Simulation summary

Formula  Symmetry  System  Method  Remark  Result
ordered Hf0.5Zr0.5O2  Pc, No. 7  aluminum–nitrogen defect pair (Al_Zr–N_O), polar orthorhombic phase, Hf and Zr in alternate (001) planes, charge +1, at a 3-fold site of O, C1 symmetry, local vibrational mode: the only one, mainly a stretch of O-N  RPBE at r2SCAN's lattice  its lab check passed, but had no case like this  harmonic frequency 904 cm^-1
amorphous oxide with a metal composition of In:Ga:Zn = 1:1:4  -  O atom (bonded to 4 Zn; 3.97 Å from the defect) at interstitial H (charge -1; as a hydroxyl; nearest metals Zn at 2.5 Å, Zn at 2.5 Å, Zn at 2.5 Å, Zn at 2.8 Å and Ga at 3.2 Å)  r2SCAN meta-GGA  such values missed their lab check; a learned potential made the glass; it may ionize in a larger cell; metals trap two of the electrons, and in HSE06 such forms are almost never as stable as charge +1  nuclear quadrupole coupling constant C_Q of ¹⁷O 3.87 MHz; asymmetry parameter η of the electric field gradient tensor 0.54